Simulation summary

1. F on O's site in amorphous InGaZnO4 (cooled at 270 K/ps), at an O site originally bonded to Ga at 1.88 Å, In at 2.08 Å, Zn at 2.28 Å, In at 2.36 Å, Fermi level at the conduction band minimum, against ½F2 and ½O2: r2SCAN (remark: a learned potential made the glass; not checked against measurements; one site in one model; in a larger cell the conduction band may take its electrons; includes a lasting rearrangement of the glass) defect formation energy E^f[X^q] for q = -1 0.23 eV
2. SiHCl$_2$/Ir(111): optB88-vdW//rev-vdW-DF2 (remark: the same calculation in rev-vdW-DF2 missed its lab check) formation energy relative to HCl(g), SiH$_4$(g) and H$_2$(g) -3.36 eV
3. Ru(acac) adsorbed on Ru(10-15), acac: acetylacetonate: r²SCAN+rVV10//rev-vdW-DF2 (remark: the same calculation in rev-vdW-DF2 missed its lab check) formation energy relative to Ru(s), CH$_4$(g), H$_2$O(g) and H$_2$(g) 3.73 eV
4. fluorine interstitial defect in amorphous In-Ga-Zn oxide of metal composition In:Ga:Zn = 2:2:1, site occupied as fluoride at defect charge -1, F shared by two In cations 2.13 and 2.14 Å away, electron chemical potential at the CBM, ½F$_2$ reference state: HSE06 (relaxed in HSE06) (remark: a learned potential made the glass; not checked against measurements; one site in one model) defect formation energy E^f[X^q] for q = -1 -3.22 eV
5. interstitial H near the interface of SiO$_2$ on Si$_{0.5}$Ge$_{0.5}$(001) strained to Si, 1.8 Å into the amorphous SiO2 from interface 1, bonded to 1 Si at charge +1, bonded to 1 Si at charge -1, Fermi level at the VBM of Si0.5Ge0.5, against H2 molecules: r2SCAN (remark: one site in one model; not checked against measurements) E^f (q = +1) 0.76 eV, E^f (q = 0) 0.39 eV, E^f (q = -1) 0.51 eV
6. CNH on (110)-oriented tetragonal MoSi$_2$ with a mixed Mo/Si terminating layer: r²SCAN+rVV10//rev-vdW-DF2 (remark: the same calculation in rev-vdW-DF2 missed its lab check) formation energy relative to CH$_4$(g), NH$_3$(g) and H$_2$(g) 1.83 eV
7. CH$_3$C* on Si-terminated Mo$_3$Si(110): optB88-vdW//rev-vdW-DF2 (remark: the same calculation in rev-vdW-DF2 missed its lab check) formation energy with CH$_4$(g) and H$_2$(g) as reference states 1.81 eV
8. N-for-O substitution in amorphous Ga-Zn oxide with 1 Ga to every 1 Zn, parent site O, CN = 3: Ga 1.79 Å, Zn 1.90 Å, Zn 1.95 Å, Fermi level: CBM, references: ½N$_2$, ½O$_2$: HISS (remark: a learned potential made the glass; not checked against measurements, and a related check on crystals missed; one site in one model) defect formation energy E^f[X^q] for q = -1 3.33 eV
9. SiClN(CH$_3$)$_2$(ads) on NiSi(111) with Ni/Si termination: rev-vdW-DF2 (remark: this method missed its lab check; the surface itself rearranges) formation energy relative to CH$_4$(g), NH$_3$(g), SiH$_4$(g), HCl(g) and H$_2$(g) -0.95 eV
10. AlH/Mo(110): optB88-vdW//rev-vdW-DF2 (remark: the same calculation in rev-vdW-DF2 missed its lab check; some starts fell apart, so it may be short-lived) energy of formation from Al(s) and H$_2$(g) -0.90 eV
11. CNH2 adsorbed on Al-terminated RuAl(100): RPBE//rev-vdW-DF2 (remark: the same calculation in rev-vdW-DF2 missed its lab check) formation energy relative to CH$_4$(g), NH$_3$(g) and H$_2$(g) 2.86 eV
12. AlCpI adsorbed on Al-terminated Al3Ti(110): rev-vdW-DF2 (remark: this method missed its lab check) formation energy relative to Al(s), CH$_4$(g), HI(g) and H$_2$(g) 3.09 eV